Calculated properties

## Ga on Mo's site in amorphous Mo2C, mean over sites
PBEsol on r²SCAN geometries results
remark: not checked against measurements; a learned potential made the glass
substitutional defect formation energy (bulk Ga and bulk Mo reservoirs): 0.42 eV

## aqueous SiF3-OSi(OH)3 + HF reaction (Si–O cleavage, SiO2 cluster model), 1 explicit waters beyond the reactants, c(etchant) = 1 mol/L, associative
ωB97M-V/SMD//B3LYP-D4 results
remark: this method missed its lab check; a structure keeps a stray imaginary mode
electronic energy of the second reaction intermediate (adduct) measured from the reactants at infinite separation: -27.7 kJ/mol

## hydroxylated bixbyite In2O3(111) surface with 3.4 bridging OH groups per nm², surface In atom (bonded to 5 O, and to O of the adsorbate; 1.2 Å below the adsorbate-free surface's top heavy atom; In-O 2.10 to 2.34 Å, In-adsorbate O 2.33 Å) beside intact adsorbed HCOOH, areal coverage of 0.56 per square nanometer
r²SCAN on r²SCAN+rVV10 geometries results
remark: at best metastable, as a reacted form is lower
atoms-in-molecules (AIM) charge on In in the ground state: 1.94 e
q_Bader(In) with the core hole (hole charge included): 2.38 e

## gaseous GeCl3(OEt), name: trichloro(ethoxy)germane
G0W0@ωB97X-D3(BJ)//ωB97X-D3(BJ) results
ionization energy of occupied level 13, counted from the highest, degenerate levels grouped: 18.6 eV

## zinc-blende ZnS [F-43m], phosphorus at the sulfur position (P_S), charge -1, Td symmetry, local vibrational mode: the highest of 2, 3-fold degenerate
PBEsol at r²SCAN's lattice results
harmonic mode frequency ω (64-site supercell, Brillouin zone sampled at one point): 384 cm-1

## O-doped SiGe (F-43m, 7.3×10²⁰ cm⁻³, 3.12% of Si sites substituted), ordered alloy, periodic neutral dopants on 3m-symmetry sites, pristine r2SCAN cell
r2SCAN results
remark: not checked against measurements; another form is close in energy, and other methods may prefer it
linear lattice strain per unit dopant concentration: -4.45 Å3
calculated band gap change due to dopant-induced lattice strain alone: -0.015 eV

## amorphous In-Ga-O with In:Ga = 1:2, Ga atom (neighbours O at 1.83, 1.84, 1.85 and 1.89 Å; nearest metal Ga at 3.03 Å; 5.36 Å from the defect) at an O vacancy holding one H (charge 0; as H on metal; the missing O was bonded to 1 In and 3 Ga; nearest metals Ga at 1.4 Å, Ga at 2.2 Å, In at 2.3 Å, Ga at 2.7 Å and Ga at 3.3 Å)
LAK on r²SCAN geometries results
remark: not checked against measurements; a learned potential made the glass; it may ionize in a larger cell; the isotropic part lacks core polarization; this form is never the stable one in HSE06
isotropic component of the ⁶⁹Ga hyperfine coupling tensor: 106 MHz
smallest-magnitude principal value of the ⁶⁹Ga hyperfine tensor: 102 MHz
principal ⁶⁹Ga hyperfine coupling constant of intermediate magnitude: 102 MHz
largest-magnitude ⁶⁹Ga A-tensor principal component: 112 MHz

## pre-reaction complex of the gas-phase oxidative addition CoCl2 + SiH2Cl2 → Co(SiH2Cl)Cl3, multiplicity = 4
ωB97X-D3(BJ) results
length of the Si–Cl bond that is cleaved in the reaction: 2.11 Å
Mayer bond order of the Si–Cl bond broken in the reaction: 0.94
r(Co–Si) for the bond made in the reaction: 3.54 Å
Mayer bond order of the new Co–Si bond made by the reaction: 0.00
r(Co–Cl) for the bond made in the reaction: 2.45 Å
Mayer bond order of the new Co–Cl bond made by the reaction: 0.38

## model 4 of SiO2 on polar 4H-SiC surfaces, Si atom (bonded to 1 F at 1.64 Å and 4 O at 1.68 to 1.74 Å; bonded to the added F; 2.4 Å into the amorphous SiO2 from the interface at the Si face (0001) of 4H-SiC) at a regular C-C bond with added F (charge -1; 0.2 Å into the 4H-SiC from the interface at the Si face (0001) of 4H-SiC) in a stack
HSE06 ΔSCF results
remark: atoms' shifts narrowly missed their lab check; one small model of the interface; the passivant doesn't stay bonded at the defect; the frozen core made Si's shifts 12% too large in test molecules
ΔEB(Si 2p) relative to the same atom in the defect-free system: -1.06 eV

## sapphire (aluminium oxide), lanthanum–calcium complex (La_Al–Ca_Al), lowest formation energy configuration for each q
HSE06 results
remark: the supercell may bias an open shell's anisotropy; not checked against measurements
change in defect formation energy at -1.5% volumetric strain under hydrostatic deformation, charge state 0: 692 meV
change in defect formation energy at +1.5% volumetric strain under hydrostatic deformation, charge state 0: -680 meV
strain-induced shift in formation energy under -2% in-plane biaxial strain on (001), charge state q = 0: 1911 meV
strain-induced shift in formation energy under +2% in-plane biaxial strain on (001), charge state q = 0: -1812 meV
change in defect formation energy at -1% strain under uniaxial stress along [100] for charge state 0, most favorable orientation: 294 meV
change in defect formation energy at +1% strain under uniaxial stress along [100] for charge state 0, most favorable orientation: -376 meV

## rock-salt tantalum(IV) carbide, silver at the tantalum position (Ag_Ta)
PBEsol results
remark: not checked against measurements
defect relaxation volume: 3.2 Å3
slope of the defect formation energy versus biaxial strain in the (001) plane (tensile positive): -114 meV/%
strain coefficient of the formation energy for uniaxial stress along [100], tension positive: -49 meV/%

## hafnium zirconate [Pc], yttrium–tantalum complex (Y_Zr–Ta_Hf), polar orthorhombic phase, Hf and Zr in alternate (001) planes, charge -1, spin 1/2, about C1 symmetry, nucleus: O with 1 Ta at 2.04 Å, 1 Zr at 2.14 Å and 1 Hf at 2.16 Å, 2.04 Å from the atom with the most spin
HSE06 results
principal component of A(¹⁷O) with the smallest absolute value: -3.41 MHz
principal component of A(¹⁷O) with the second-largest magnitude: 7.33 MHz
¹⁷O A-tensor eigenvalue of largest magnitude: 8.31 MHz
core-polarization contribution to the ¹⁷O isotropic hyperfine coupling constant: 0.96 MHz